First-principles data

DFT (LDA) gives the (101̄0) facet of CuPtF₆ (R3̄) (d_slab = 5.8 Å) (remark: doubtful: it includes the strain energy of another functional's geometry) a specific surface energy of 0.9 J m⁻². AM05 gives the (001) facet of La₈PdSn₂ (C2/m) (d_slab = 19.3 Å) a WF of 2.3 eV. hybrid DFT (HSE06) gives substitutional Co on the Ge site in rutile germanium dioxide (P4₂/mnm) (1-in-16 replacement) a lattice constant a of 4.422 Å, a lattice parameter c of 2.854 Å, a mean distance between the dopant and its 6 nearest neighbours of 1.892 Å and a relative change in volume per atom of 0.334 %. hybrid DFT (HSE06) predicts that substitutional Zr on the Ti site in Ti₂Nb₃Ge₃ (P6₃/mcm) (1-in-8 replacement) has a substitutional energy of 0.6 eV. MACE-MPA-0 (machine-learned potential) predicts that substitutional Ta on the Sc site in ScAl₂ (P6₃/mmc) (1-in-12 replacement) has a substitutional energy of 1.1 eV. r2SCAN+D3(BJ) gives In₂SSe₂ (C2/m) an E_form of -0.7 eV/atom. DFT-PBEsol predicts that a neutral Hg monovacancy in ordered Mg₀.₅Hg₀.₅S (I4̄2d) (40-atom supercell) (remark: doubtful: the moment doesn't fit the electron count, so bands are partly filled on this k-mesh) has a net μ_spin per cell of 1.527 μB and a largest local spin magnetic moment μ_spin of 0.163 μB. hybrid DFT (HSE06) gives substitutional Mo on the Al site in AlN (aluminum nitride) (Fm3̄m) (1-in-27 replacement) a lattice constant a of 4.051 Å, a mean distance between the dopant and its 6 nearest neighbours of 2.114 Å and a relative change in volume per atom of 1.546 %.